Calculated properties

Compound  Space group  System  Method  Remark  Result
Zn2HfSiO6  R3  at 4 GPa  GLLB-SC  doubtful  hole mass (harmonic mean over directions) 3.371 m_e
AlN3Sc2  P4/mmm  -  r2SCAN  -  volume 10 Å³ per atom